1. magnesium oxide (MgO2) (space group Cmcm, No. 63): MACE-MPA-0+D3(BJ) (machine-learned potential) energy of formation -1.73 eV/atom; vs experimental value: MgO2 (Pa-3): formation enthalpy = -148.9 kcal/mol, or -2.152 eV/atom (298 K)
2. intermetallic Mg3AgCu2 (space group P-3m1, No. 164): TASK density of states within about 0.2 eV of the Fermi level 0.275 states/eV per atom
3. AlV3O6 (space group R3): r2SCAN (remark: not the ground state; without LO-TO splitting) top optical phonon 660 cm-1
4. magnesium bismuth oxide (MgBi4O8) (space group P-1, No. 2), +2% biaxial strain in (001), no Poisson relaxation: HSE06 computed smallest direct gap 2.107 eV, energy relative to the unstrained cell 7.774 meV/atom, mean in-plane stress, positive in tension 3.938 GPa
5. intermetallic CuZn2Ga (space group Pmm2, No. 25): HSE12s computed band gap 0.00 eV
6. SrMgAuGe2 (space group I-4m2): r2SCAN density 6.955 g/cm³, mean distance to the nearest neighbour 2.746 Å, mean distance from Ge to its 5 nearest neighbours 2.657 Å
7. In3Ga3P4Sb2 (space group P3m1, No. 156): PBEsol bulk modulus 61 GPa
8. HfV2SiC4 (space group P3m1, No. 156), cell parameters taken from HfCr2SiC4: r2SCAN+rVV10 density of states within about 0.2 eV of the Fermi level 0.517 states/eV per atom